DFT results

A Sn atom (bonded to 4 N, and to O and Ir of the surface) of intact adsorbed Sn(NMe2)4 on Ir(111), with a quarter layer of O in fcc hollows (2×2) (coverage 0.98 per nm²) was studied in r2SCAN+rVV10 (remark: partly dissociated, with a bond stretched by over 18%), where its smallest bonded Sn–N distance equals 2.06 angstrom, its distance from Sn to its farthest bonded N neighbor equals 2.47 angstrom, its bond length between adsorbate Sn and surface O equals 2.40 angstrom, its bond length between adsorbate Sn and surface Ir equals 2.67 angstrom and its height along the surface normal, measured from the adsorbate-free slab's topmost heavy atom equals 1.5 angstrom. A Sn atom (in C6H18N3Sn; bonded to 3 N, and to Ru of the surface) of reacted Sn(NMe2)4 (split into C6H18N3Sn (on Ru) and C2H6N (on Ru)) on clean Ru(0001) (surface coverage 0.99 nm⁻²) was studied in r2SCAN+rVV10 (remark: other products may be lower), where its smallest bonded Sn–N distance equals 2.06 angstrom, its distance from Sn to its farthest bonded N neighbor equals 2.19 angstrom, its bond length between adsorbate Sn and surface Ru equals 2.56 angstrom and its height along the surface normal, measured from the adsorbate-free slab's topmost heavy atom equals 2.3 angstrom. Within r2SCAN+rVV10, a Sn atom (in C6H18N3Sn; bonded to 3 N, and to Ge of the surface) of reacted Sn(NMe2)4 (split into C6H18N3Sn (on Ge) and C2H6N (on Si)) on Si0.5Ge0.5(100)-(2×1) with the dangling bond of every dimer atom saturated by one H (surface coverage 0.82 nm⁻²) (remark: one random arrangement of the alloy; other products may be lower) is found to have a smallest bonded Sn–N distance of 2.03 angstrom, a distance from Sn to its farthest bonded N neighbor of 2.07 angstrom, a bond length between adsorbate Sn and surface Ge of 2.65 angstrom and a height along the surface normal, measured from the adsorbate-free slab's topmost heavy atom of 2.7 angstrom.